Calculated properties

LAK on r2SCAN geometries gives an O atom (bonded to 1 Ga and 3 Zn at 1.90 to 2.07 Å) in a-InGaZnO4 (cooling rate 3 K/ps) (defect-free quenched configuration #2) (remark: such values missed their lab check; a learned potential made the glass) a quadrupole coupling C_Q of ¹⁷O of 3.11 MHz.